{"formula": "RhY3C4", "sg": "Immm", "xc": "r2SCAN", "CIE L*": 71, "a* coordinate in CIELAB color space": 3, "CIELAB yellow-blue coordinate b*": 0.00, "CIELAB chroma C*": 3}
{"formula": "Ni2LaCaP2", "sg": "P-3m1", "xc": "r2SCAN", "interband ε2 at 0.5 eV": 40, "interband ε2 at 0.75 eV": 30, "interband ε2 at 1 eV": 17, "interband ε2 at 1.25 eV": 10, "interband ε2 at 1.5 eV": 7.4, "interband ε2 at 2 eV": 15}